First-principles data

Calculations on the reaction CH2N* → CH2* + N* on Si-terminated ZrSi2(021) (axes c < a < b) with rev-vdW-DF2 (remark: this method missed its lab check) yield an activation barrier relative to the adsorbed reactant of 0.83 eV.

With optB88-vdW//rev-vdW-DF2, we obtain for loss of a C atom from CC(O)O* to the Ru(0001) surface, leaving CO2* + C* (remark: the same calculation in rev-vdW-DF2 missed its lab check) an activation barrier relative to the adsorbed reactant of 0.45 eV.

Calculations on I atom transfer from adsorbed SiCl2I to the Si-terminated Mo3Si(110) surface, leaving SiCl2* with rev-vdW-DF2 (remark: this method missed its lab check) yield an activation barrier relative to the adsorbed reactant of 0.08 eV.

Calculations on Cl atom transfer from adsorbed Nb(CH3)Cl to the Si-terminated NbSi2(10-12) surface, leaving Nb(CH3)* with rev-vdW-DF2 (remark: this method missed its lab check) yield an activation barrier relative to the adsorbed reactant of 0.77 eV.

With optB88-vdW//rev-vdW-DF2, we obtain for the surface reaction AlH3_ads → AlH2_ads + H_ads on CoAl(110), Al/Co termination (remark: the same calculation in rev-vdW-DF2 missed its lab check) an activation barrier relative to the adsorbed reactant of 0.02 eV and a transition-state level on the energy profile, with the gas-phase reactant as zero of -3.41 eV.

Calculations on the reaction ScHCp2* → ScCp2* + H* on Al/Sc-terminated Al3Sc(111) with RPBE//rev-vdW-DF2 yield an activation barrier relative to the adsorbed reactant of 0.06 eV.

Calculations on the splitting of surface-bound MoCl5 into adsorbed MoCl4 and one chlorine adatom on the silicon-terminated (112) face of tetragonal MoSi2 precovered with 7.3 hydrogen atoms per square nanometer (slab cell with a surface area of 1.24 nm²) with optB88-vdW//rev-vdW-DF2 (remark: the same calculation in rev-vdW-DF2 missed its lab check on clean surfaces' barriers; the layer rearranges into a higher form than its reference, and a lower one may exist; it may split as it lands; the surface itself rearranges) yield an activation barrier relative to the adsorbed reactant of 0.51 eV.

With RPBE//rev-vdW-DF2, we obtain for SiFCH3* → SiCH3* + F* on Ir(111) an activation barrier relative to the adsorbed reactant of 1.13 eV.